Relaxed structures from a DFT study of Ni on Ga's site at the perfect screw dislocation in GaAs (F-43m)

They can include metastable forms and reference structures, such as a clean host or a free molecule. Learned potentials proposed many of the starting structures, and made any amorphous part.

The defect in the dipole's cell (As288Ga287Ni, charge +1), relaxed in r2SCAN:
576
Lattice="21.2493 -19.6576 2.0034 20.655 19.6576 -2.0062 0 0 16.0337" pbc="T T T"
Ga 30.11 10.228 -0.966
As 13.84 9.344 -0.754
Ga 13.835 6.89 -0.682
As 27.78 9.457 -0.748
As 25.47 6.18 -0.561
Ga 16.154 10.176 -0.6
Ga 23.125 10.258 -0.566
As 16.151 12.631 -0.561
Ga 25.429 13.555 -0.589
As 18.511 6.123 -0.509
Ga 20.822 6.963 -0.489
As 20.81 9.419 -0.53
As 23.113 12.716 -0.504
Ga 18.459 13.472 -0.471
Ga 18.541 3.67 -0.364
As 18.427 15.926 -0.316
Ga 20.73 16.783 -0.29
Ga 40.718 0.398 0.037
As 20.657 19.232 -0.022
Ga 5.786 0.482 0.114
Ga 30.001 0.536 0.306
Ga 14.123 -2.955 0.382
As 5.686 2.923 0.385
Ga 35.978 3.603 0.44
Ga 28.025 -2.813 0.46
As 33.673 2.724 0.612
Ga 8.001 3.697 0.618
As 11.854 -3.883 0.694
As 8.007 6.164 0.728
As 30.39 -6.96 0.81
Ga 11.813 -6.299 0.776
Ga 31.292 6.946 0.913
As 10.333 9.405 0.969
As 31.294 9.406 0.989
As 9.461 -6.972 1.123
Ga 10.326 6.942 1.056
Ga 32.698 -6.176 1.171
As 28.952 6.228 1.229
Ga 12.662 10.176 1.205
As 12.725 2.786 1.326
Ga 28.97 3.798 1.307
Ga 26.618 10.276 1.296
As 32.544 -3.721 1.416
As 15.015 6.094 1.368
As 17.323 9.378 1.422
As 24.297 9.452 1.422
As 26.616 12.738 1.367
Ga 14.979 13.45 1.428
Ga 7.037 -2.77 1.53
Ga 15.028 3.635 1.516
As 21.993 6.155 1.523
Ga 17.331 6.922 1.471
Ga 24.305 6.996 1.451
Ga 19.636 10.216 1.475
As 19.623 12.671 1.529
Ga 21.932 13.513 1.525
As 4.735 -3.642 1.589
As 26.67 2.902 1.579
Ga 34.921 -2.942 1.661
As 10.709 -0.568 1.659
As 19.714 2.851 1.676
Ga 22.017 3.699 1.664
As 21.892 15.966 1.686
As 34.853 -0.497 1.939
Ga 12.943 0.369 1.915
Ga 26.615 0.434 1.889
As 17.505 -0.451 2.02
As 24.348 -0.398 1.975
Ga 2.281 0.439 2.008
Ga 19.799 0.404 1.966
Ga 37.19 0.36 2.027
As 6.954 -0.333 2.098
As 20.002 -16.808 2.301
Ga 22.307 -15.952 2.312
As 22.212 -3.689 2.281
Ga 17.575 -2.904 2.273
Ga 24.52 -2.838 2.315
As 22.286 -13.495 2.447
As 19.927 -6.986 2.439
Ga 22.237 -6.142 2.439
As 15.273 -3.751 2.403
As 37.158 2.803 2.399
Ga 4.534 3.735 2.406
Ga 17.626 -12.746 2.496
Ga 24.599 -12.653 2.516
As 17.622 -10.286 2.546
As 24.604 -10.19 2.542
Ga 19.935 -9.444 2.492
Ga 15.282 -6.207 2.541
As 29.408 -3.529 2.519
As 15.311 -13.589 2.598
As 26.934 -6.872 2.585
Ga 10.61 -2.915 2.614
Ga 26.92 -9.338 2.668
Ga 29.268 -6.023 2.744
As 9.173 3.014 2.719
Ga 32.482 3.624 2.748
Ga 12.968 -9.481 2.764
As 12.971 -7.03 2.776
As 32.481 6.092 2.846
Ga 30.069 0.532 2.909
Ga 30.114 10.244 3.044
Ga 9.072 0.609 3.066
As 11.521 6.112 3.127
As 33.918 -7.029 3.176
Ga 8.289 -6.103 3.191
Ga 11.521 3.643 3.226
As 30.153 2.956 3.269
Ga 13.837 6.922 3.33
Ga 27.788 7.001 3.279
As 13.83 9.386 3.257
As 27.786 9.459 3.273
As 8.312 -3.631 3.364
Ni 31.554 -2.903 3.363
As 25.472 6.185 3.448
Ga 16.151 10.192 3.408
Ga 23.121 10.252 3.442
As 16.142 12.648 3.447
Ga 25.425 13.547 3.411
As 18.504 6.113 3.499
Ga 20.816 6.957 3.517
As 20.807 9.413 3.477
As 23.111 12.708 3.502
Ga 18.452 13.484 3.54
As 36.21 -3.755 3.591
As 16.218 2.813 3.579
Ga 18.529 3.657 3.645
Ga 25.496 3.729 3.567
Ga 38.514 -2.904 3.705
Ga 3.538 -2.834 3.652
As 23.192 2.888 3.685
As 18.418 15.939 3.697
Ga 20.72 16.79 3.725
As 27.921 -0.328 3.87
As 38.449 -0.454 3.961
As 3.383 -0.394 3.995
As 20.968 -0.422 3.992
Ga 16.263 0.373 3.963
Ga 23.247 0.439 3.963
Ga 40.743 0.402 4.009
As 20.632 19.239 4.002
As 13.936 -0.481 4.066
Ga 33.823 0.305 4.086
Ga 5.65 0.441 4.077
As 23.48 -16.769 4.291
Ga 18.818 -16.005 4.336
As 18.747 -3.724 4.289
Ga 21.049 -2.872 4.256
Ga 18.765 -6.18 4.438
As 25.764 -3.631 4.356
Ga 14.078 -2.927 4.389
Ga 28.101 -2.756 4.414
As 31.624 -0.766 4.382
As 5.708 2.911 4.395
As 18.799 -13.546 4.479
As 25.765 -13.466 4.526
Ga 21.112 -12.698 4.459
As 21.109 -10.239 4.497
Ga 23.425 -9.395 4.529
As 16.457 -7.022 4.529
As 23.424 -6.936 4.464
Ga 25.741 -6.088 4.549
Ga 35.966 3.605 4.467
Ga 14.148 -12.769 4.649
Ga 16.459 -9.478 4.567
Ga 28.078 -12.641 4.693
As 14.148 -10.315 4.718
As 28.084 -10.184 4.694
As 11.744 -3.663 4.68
As 33.654 2.744 4.659
Ga 7.996 3.839 4.676
As 7.988 6.264 4.75
As 30.417 -6.924 4.812
Ga 11.76 -6.149 4.776
Ga 30.407 -9.39 4.915
Ga 31.288 6.932 4.913
As 10.335 9.433 4.973
As 31.291 9.395 4.989
As 9.452 -6.949 5.14
Ga 32.751 -6.186 5.124
Ga 10.332 6.97 5.057
As 32.813 -3.729 5.158
As 28.97 6.149 5.239
Ga 12.651 10.229 5.218
Ga 26.606 10.285 5.301
As 12.719 2.736 5.363
Ga 28.974 3.679 5.357
As 15.011 6.077 5.37
As 17.321 9.376 5.425
As 24.292 9.448 5.431
As 26.599 12.738 5.378
Ga 14.975 13.458 5.446
Ga 7.057 -2.811 5.503
Ga 15.025 3.611 5.531
As 21.988 6.156 5.53
Ga 17.327 6.917 5.478
Ga 24.3 6.991 5.459
Ga 19.636 10.216 5.481
As 19.626 12.674 5.532
Ga 21.939 13.518 5.531
As 4.742 -3.657 5.588
Ga 35.09 -2.935 5.624
As 26.653 2.92 5.587
Ga 9.037 0.558 5.672
As 19.713 2.852 5.68
Ga 22.016 3.702 5.666
As 21.905 15.974 5.688
Ga 19.782 0.402 5.94
Ga 26.759 0.481 5.863
As 17.5 -0.459 5.965
As 35.142 -0.49 5.956
As 6.829 -0.389 6.027
As 24.454 -0.381 5.977
Ga 37.381 0.389 6.029
Ga 12.847 0.329 6.13
Ga 2.273 0.438 6.054
As 20.006 -16.808 6.302
Ga 22.308 -15.959 6.313
As 22.242 -3.679 6.285
Ga 17.565 -2.908 6.265
Ga 24.558 -2.825 6.314
Ga 22.249 -6.135 6.448
As 15.266 -3.76 6.382
As 37.198 2.818 6.401
Ga 4.529 3.73 6.389
As 22.288 -13.503 6.452
Ga 17.624 -12.743 6.508
Ga 24.599 -12.66 6.524
As 24.593 -10.204 6.549
Ga 19.939 -9.439 6.502
As 19.935 -6.98 6.451
Ga 15.279 -6.215 6.534
As 15.309 -13.587 6.619
As 17.624 -10.282 6.558
As 26.91 -6.92 6.592
As 29.257 -3.638 6.572
As 9.167 2.874 6.65
Ga 12.963 -9.485 6.737
Ga 26.911 -9.378 6.672
As 12.961 -7.029 6.723
Ga 29.229 -6.096 6.759
Ga 10.607 -3.015 6.827
Ga 32.433 3.633 6.796
As 32.463 6.1 6.859
As 31.662 -0.573 6.969
Ga 30.11 10.23 7.048
As 10.693 -0.589 7.081
As 11.504 6.11 7.125
As 33.894 -6.956 7.218
Ga 8.267 -6.109 7.212
Ga 31.6 -2.995 7.15
Ga 11.476 3.645 7.197
As 13.831 9.368 7.243
Ga 13.831 6.906 7.322
Ga 27.78 7.011 7.252
As 27.779 9.46 7.263
As 8.268 -3.651 7.405
As 30.127 2.867 7.354
Ga 16.149 10.183 7.413
Ga 25.427 13.555 7.428
As 18.51 6.125 7.507
As 25.47 6.178 7.453
Ga 20.821 6.964 7.528
As 20.809 9.421 7.487
Ga 23.123 10.259 7.451
As 16.146 12.638 7.453
As 23.11 12.717 7.515
Ga 18.456 13.477 7.545
As 36.219 -3.752 7.633
As 16.241 2.818 7.594
Ga 25.489 3.724 7.601
Ga 38.515 -2.901 7.733
Ga 3.555 -2.827 7.654
As 23.183 2.885 7.688
Ga 18.541 3.672 7.652
As 18.434 15.931 7.707
Ga 20.734 16.784 7.731
Ga 33.817 0.331 7.89
Ga 23.236 0.434 7.934
As 38.447 -0.456 8.031
As 3.482 -0.383 8.008
As 20.94 -0.419 7.981
As 27.794 -0.386 7.968
Ga 16.427 0.381 7.966
Ga 40.729 0.404 8.049
As 20.658 19.233 7.995
As 14.186 -0.503 8.052
Ga 5.785 0.482 8.13
As 23.472 -16.768 8.302
Ga 18.84 -15.984 8.342
As 18.736 -3.718 8.289
Ga 21.042 -2.868 8.251
Ga 18.757 -6.175 8.444
As 25.717 -3.654 8.388
Ga 14.123 -2.955 8.397
Ga 29.999 0.557 8.353
As 5.685 2.922 8.401
As 18.811 -13.533 8.486
As 25.764 -13.47 8.537
Ga 21.121 -12.694 8.464
As 21.111 -10.239 8.505
Ga 23.424 -9.4 8.539
As 16.445 -7.014 8.537
As 23.418 -6.944 8.476
Ga 28.031 -2.807 8.473
Ga 35.983 3.613 8.46
Ga 16.449 -9.473 8.575
Ga 25.732 -6.108 8.559
As 33.679 2.739 8.636
Ga 8 3.696 8.634
Ga 14.132 -12.751 8.66
Ga 28.07 -12.629 8.738
As 14.128 -10.287 8.725
As 28.076 -10.179 8.722
As 11.853 -3.882 8.709
As 8.006 6.163 8.745
As 30.405 -6.939 8.836
Ga 11.812 -6.298 8.791
Ga 30.407 -9.403 8.935
Ga 31.292 6.953 8.929
As 10.332 9.402 8.986
As 31.295 9.412 9.004
As 9.461 -6.971 9.138
Ga 10.325 6.941 9.07
Ga 32.713 -6.14 9.204
As 28.945 6.255 9.24
Ga 12.662 10.173 9.215
As 32.704 -3.665 9.317
As 12.723 2.787 9.34
Ga 28.956 3.834 9.323
Ga 26.619 10.275 9.311
As 15.011 6.1 9.375
As 17.317 9.382 9.437
As 24.298 9.452 9.438
As 26.616 12.738 9.383
Ga 14.976 13.448 9.448
Ga 7.034 -2.77 9.549
Ga 15.026 3.638 9.528
As 21.994 6.154 9.538
Ga 17.327 6.924 9.487
Ga 24.306 6.995 9.465
Ga 19.632 10.218 9.492
As 19.616 12.674 9.547
Ga 21.928 13.513 9.544
As 4.731 -3.642 9.609
Ga 35.029 -2.926 9.626
As 26.667 2.907 9.597
As 10.709 -0.568 9.675
As 19.714 2.85 9.691
Ga 22.017 3.697 9.678
As 21.883 15.966 9.713
Ga 12.943 0.37 9.93
Ga 26.608 0.44 9.914
As 17.506 -0.451 10.034
As 34.895 -0.481 9.95
As 24.343 -0.396 9.992
Ga 2.28 0.437 10.025
Ga 19.799 0.402 9.979
Ga 37.218 0.375 10.039
As 6.951 -0.334 10.115
As 20.007 -16.804 10.315
Ga 22.31 -15.952 10.327
As 22.203 -3.691 10.293
Ga 17.578 -2.904 10.285
Ga 24.504 -2.836 10.326
As 15.276 -3.75 10.417
As 37.171 2.816 10.415
Ga 4.531 3.729 10.424
As 22.284 -13.498 10.462
Ga 17.628 -12.742 10.513
Ga 24.595 -12.661 10.532
Ga 19.935 -9.443 10.508
As 19.926 -6.986 10.455
Ga 22.235 -6.144 10.454
As 15.313 -13.581 10.615
As 17.622 -10.283 10.562
As 24.593 -10.202 10.559
As 26.912 -6.904 10.609
Ga 15.283 -6.205 10.556
As 29.269 -3.624 10.611
Ga 10.61 -2.915 10.63
Ga 26.906 -9.359 10.688
As 9.171 3.011 10.736
Ga 12.97 -9.478 10.779
As 12.972 -7.027 10.791
Ga 29.241 -6.094 10.783
Ga 32.483 3.638 10.769
As 32.481 6.103 10.861
Ga 30.025 0.609 10.95
Ga 9.07 0.606 11.083
As 11.518 6.108 11.144
Ga 30.115 10.247 11.06
As 33.917 -7.035 11.2
Ga 8.289 -6.103 11.207
Ga 11.519 3.64 11.242
As 30.133 3.014 11.282
Ga 13.837 6.914 11.344
Ga 27.785 7.01 11.299
As 13.827 9.374 11.272
As 27.786 9.465 11.291
As 8.313 -3.631 11.38
Ga 31.561 -2.914 11.385
Ga 16.146 10.188 11.428
Ga 25.426 13.543 11.429
As 18.503 6.112 11.513
As 25.47 6.188 11.465
Ga 20.816 6.955 11.533
As 20.806 9.411 11.492
Ga 23.121 10.25 11.459
As 16.134 12.646 11.469
As 23.11 12.706 11.518
As 36.213 -3.757 11.611
As 16.216 2.814 11.593
Ga 25.492 3.734 11.584
Ga 18.445 13.483 11.561
Ga 38.512 -2.907 11.73
Ga 3.533 -2.837 11.675
As 23.189 2.889 11.702
Ga 18.528 3.656 11.66
As 18.392 15.937 11.733
Ga 20.702 16.788 11.753
As 27.905 -0.332 11.895
As 38.453 -0.455 11.98
As 3.379 -0.397 12.015
As 20.962 -0.422 12.008
Ga 16.263 0.373 11.978
Ga 23.239 0.44 11.98
Ga 40.745 0.401 12.027
As 20.625 19.238 12.024
As 13.936 -0.48 12.081
Ga 5.647 0.436 12.096
Ga 33.894 0.365 12.095
As 23.478 -16.772 12.307
As 18.742 -3.725 12.305
Ga 21.042 -2.872 12.271
Ga 18.826 -15.998 12.351
As 25.69 -3.64 12.39
Ga 14.081 -2.927 12.404
Ga 27.989 -2.77 12.445
As 31.661 -0.576 12.353
As 5.704 2.905 12.413
As 18.802 -13.541 12.496
As 25.759 -13.475 12.543
Ga 21.114 -12.698 12.476
As 21.105 -10.24 12.514
Ga 23.419 -9.4 12.546
As 16.456 -7.02 12.546
As 23.411 -6.942 12.483
Ga 18.765 -6.18 12.454
Ga 35.986 3.632 12.482
Ga 16.46 -9.475 12.584
Ga 25.724 -6.099 12.568
Ga 14.149 -12.761 12.665
Ga 28.071 -12.655 12.711
As 14.149 -10.309 12.734
As 28.073 -10.203 12.713
As 11.746 -3.663 12.695
As 33.682 2.782 12.672
Ga 7.992 3.83 12.695
As 30.406 -6.971 12.848
Ga 11.762 -6.148 12.792
As 7.982 6.253 12.769
Ga 30.397 -9.425 12.939
Ga 31.288 6.937 12.931
As 10.332 9.41 12.998
As 31.291 9.398 13.007
Ga 10.327 6.952 13.079
As 9.453 -6.947 13.156
Ga 32.757 -6.303 13.197
As 32.79 -3.892 13.315
As 28.966 6.161 13.261
Ga 12.658 10.172 13.259
Ga 26.607 10.283 13.322
As 12.718 2.734 13.38
Ga 28.963 3.696 13.379
As 15.01 6.073 13.388
As 17.321 9.373 13.441
As 24.293 9.447 13.448
As 26.601 12.736 13.397
Ga 7.057 -2.813 13.52
Ga 15.026 3.608 13.548
As 21.987 6.156 13.547
Ga 17.326 6.913 13.495
Ga 24.299 6.991 13.477
Ga 19.636 10.213 13.497
As 19.627 12.671 13.548
Ga 14.965 13.443 13.475
Ga 21.939 13.515 13.547
As 4.742 -3.659 13.606
Ga 35.055 -2.962 13.631
As 26.646 2.924 13.605
Ga 9.036 0.554 13.69
As 19.712 2.851 13.697
Ga 22.015 3.702 13.684
As 21.904 15.972 13.705
Ga 26.743 0.485 13.88
As 17.499 -0.458 13.983
As 35.133 -0.512 13.971
As 6.829 -0.391 14.045
As 24.44 -0.378 13.996
Ga 19.781 0.401 13.959
Ga 37.373 0.374 14.048
Ga 12.848 0.328 14.147
Ga 2.268 0.435 14.074
As 20.006 -16.809 14.32
Ga 22.308 -15.961 14.33
As 22.214 -3.68 14.311
Ga 17.565 -2.908 14.283
Ga 24.517 -2.821 14.344
As 15.265 -3.759 14.4
As 37.195 2.809 14.415
Ga 4.525 3.726 14.407
As 22.285 -13.505 14.469
Ga 17.632 -12.734 14.525
Ga 24.595 -12.665 14.541
Ga 19.939 -9.437 14.52
As 19.931 -6.98 14.47
Ga 22.242 -6.136 14.467
As 15.319 -13.568 14.636
As 17.626 -10.276 14.576
As 24.586 -10.21 14.566
As 26.894 -6.932 14.609
Ga 15.279 -6.214 14.552
As 29.206 -3.654 14.572
Ga 26.902 -9.388 14.688
As 12.962 -7.027 14.74
As 9.167 2.869 14.669
Ga 12.964 -9.483 14.755
Ga 29.211 -6.112 14.775
Ga 10.609 -3.017 14.843
Ga 32.438 3.636 14.808
As 31.65 -0.63 14.949
As 32.463 6.101 14.875
As 10.694 -0.591 15.098
As 11.505 6.103 15.147
Ga 8.269 -6.111 15.229
Ga 31.537 -3.064 15.225
Ga 11.476 3.639 15.218
As 33.907 -7.037 15.262
Ga 27.781 7.007 15.279
As 8.27 -3.653 15.421
As 30.132 2.853 15.355
As 16.241 2.818 15.612
Ga 25.488 3.725 15.62
As 36.139 -3.766 15.675
Ga 3.555 -2.828 15.671
As 23.181 2.887 15.708
Ga 38.46 -2.911 15.771
Ga 33.794 0.311 15.896
As 3.482 -0.383 16.026
As 20.937 -0.418 16.002
As 27.789 -0.391 15.97
Ga 16.427 0.381 15.985
Ga 23.232 0.437 15.954
As 14.186 -0.504 16.071
As 38.431 -0.464 16.057
As 23.468 -16.77 16.321
As 18.729 -3.718 16.312
Ga 21.032 -2.867 16.278
Ga 18.837 -15.99 16.36
As 25.706 -3.653 16.401
As 18.81 -13.538 16.503
Ga 21.119 -12.696 16.482
As 21.111 -10.24 16.523
As 23.414 -6.945 16.493
Ga 18.755 -6.175 16.463
As 25.759 -13.475 16.555
Ga 16.449 -9.472 16.594
Ga 23.423 -9.4 16.557
As 16.443 -7.014 16.556
Ga 25.727 -6.104 16.575
Ga 14.134 -12.75 16.677
As 14.128 -10.286 16.743
As 28.068 -10.188 16.737
Ga 28.065 -12.637 16.756
Ga 30.396 -9.421 16.953
